When CaYAl6 (space group Pmm2) is calculated with DFT-r2SCAN, the ħω_p (intraband, unscreened) is 4.31 eV, the lowest unscreened intraband plasma energy over electric-field directions is 3.66 eV, the lowest plasmon energy ħω_pl is 13.94 eV, the quasi-static Q_LSPR (−ε1/ε2) at 633 nm is 0.24, the αs (opaque sample) is 34 % and the visible transmittance T_vis at a film thickness of 10 nm is 15 %. When CaCu2Si2 (space group P4/nmm, tetragonal) is calculated with DFT-r2SCAN, the avg. Bader vol. (Ca) is 12.8 Å3, the avg. Bader vol. (Cu) is 15.4 Å3 and the avg. Bader vol. (Si) is 18.1 Å3. When ScNi6Al6 (space group Immm, orthorhombic) is calculated with DFT-r2SCAN, the formation energy is -0.61 eV atom⁻¹. When ZnIn2CrF6 (space group I4/mmm, tetragonal) is calculated with r2SCAN + SOC, the m_orb(Cr) for M ∥ c is -0.035 μB and the orbital magnetic moment of chromium with spins along the a axis is -0.013 μB. When ZrNiRu2B (space group P4/mmm, tetragonal) is calculated with DFT-r2SCAN, the volume-normalised absorption cross-section of a small spherical particle in water over 400–700 nm is 7.5 μm²/μm³ and the volume-normalised absorption cross-section of a small spherical particle in water over 700–1350 nm is 3.2 μm²/μm³. We ran DFT-r2SCAN on Y2Ga8Al (space group P4/mmm, tetragonal) and found that its Fermi-level DOS projected onto Y 4d orbitals (per eV per Y atom) is 0.37, its Fermi-level DOS projected onto Ga 4s orbitals (per eV per Ga atom) is 0.094, its Fermi-level DOS projected onto Ga 4p orbitals (per eV per Ga atom) is 0.25 and its Fermi-level DOS projected onto Al 3p orbitals (per eV per Al atom) is 0.12. We ran r2SCAN+rVV10 on PdAsSe3 (space group P21/m, monoclinic) and found that its ε2^inter(3 eV) is 13 and its ε2^inter(5 eV) is 5.4. When Os2OCl8 (space group C2/m, monoclinic) is calculated with DFT-HSE06, the calculated bandgap energy is 1.69 eV. When C12H24B2F8GdNa5O21 (space group R32, rhombohedral) is calculated with r2SCAN+rVV10, the avg. Bader vol. (F) is 15.5 Å3. We ran DFT-r2SCAN on LaCu6Al6 (space group Immm) and found that its ρλ product along the least favorable axis is 18.5 ×10⁻¹⁶ Ω m². When LiCoRuF6 (space group P-31c, trigonal) is calculated with r2SCAN+U, the energy above hull (E_hull) is 34 meV per atom and the density is 4.76 g/cm³. We ran DFT-r2SCAN on Sc2IrGe2 (space group P4/mbm, tetragonal) and found that its calculated bandgap energy is 0.00 eV. When NaLiThS3 (space group P21/m, monoclinic) is calculated with DFT-r2SCAN, the nearest-neighbour bond length d(Li–S) is 2.52 Å, the nearest-neighbour bond length d(Th–S) is 2.66 Å and the nearest-neighbour bond length d(Na–S) is 2.84 Å. When NaSc(CN2)2 (space group Pbcn) is calculated with DFT-HSE06, the calculated lowest direct bandgap is 4.50 eV and the calculated Eg (with SOC) is 4.41 eV. When GdBiO2I2 (space group P4mm, tetragonal) is calculated with r2SCAN+rVV10, the energy separation to the next valence band of the same spin is 0.00 eV. We ran DFT-r2SCAN on Sc3O2S2 (space group C2/m, monoclinic) and found that its nearest-neighbour bond length d(Sc–O) is 2.07 Å and its nearest-neighbour bond length d(Sc–S) is 2.59 Å.